DFT results

r2SCAN with HSE06 band edges gives the zinc self-interstitial in CdZn$_{3}$Se$_{4}$ in #215 (in the growth that favours it most) (remark: further charges may be stable) a formation energy with Fermi level at valence band top (charge +2) of -0.86 eV, a formation energy with Fermi level at valence band top (charge +1) of 1.16 eV and a formation energy with Fermi level at valence band top (charge 0) of 3.24 eV.
r2SCAN meta-GGA gives La$_{2}$IrGa$_{10}$ (001) in #139 (terminated by half a layer of Ga over Ga) a tensile surface stress averaged over directions of 1.1 N/m.